Calculated properties

## Zn₃Pb₅O₈ (P4mm, tetragonal)
HSE results
theoretical band gap Eg: 1.7 eV

## LiYZn₄Ge₄ (P4mm, tetragonal)
SevenNet-0 (machine-learned potential) results
remark: without LO-TO splitting
highest optical phonon frequency at Γ: 252 cm⁻¹

## Cd₂AsCl (R3m, rhombohedral)
PET-OMAD-S (machine-learned potential) results
B0: 29 GPa

## TaV3C4 (Pm-3m)
MACE-MPA-0 (machine-learned potential) results
remark: without LO-TO splitting
highest optical phonon frequency at Γ: 636 cm⁻¹

## WTiO₄ (Cmmm, orthorhombic), at 8 GPa
optB88-vdW results
atomic volume: 11 Å³ per atom

## SnPbCd₂Zn₄Te₈ (Pm, monoclinic), -2.4% biaxial strain in the (010) plane
r²SCAN results
atomic volume: 32 Å³ per atom

## ordered GeS₀.₄Se₀.₆ (Immm, orthorhombic), at 2 GPa
GGA-PBE results
atomic volume: 21 Å³ per atom

## BaNiCr₃O₈ (R3̄m, rhombohedral)
PBE+U results
unit-cell parameter a: 5.887 angstrom
lattice parameter c: 19.15 angstrom